DFT results

Q: What does HSE06 ΔSCF on r2SCAN+rVV10 geometries give for a surface O atom (bonded to H and Si, and to Zr of the adsorbate; 0.2 Å above the adsorbate-free surface's top heavy atom) beside intact adsorbed ZrBr4 on α-cristobalite SiO2(101) with 4.9 single silanols per nm² (coverage 0.61 per nm²) (remark: its lab check passed, but had no case like this)?
A: The binding energy Eb of the oxygen 1s level with respect to the vacuum level of the surface without adsorbates (calibrated to one measured line) is 539.84 eV and the oxygen 1s core-electron binding energy shift (ΔCEBE) from the same level in the substrate is 1.89 eV.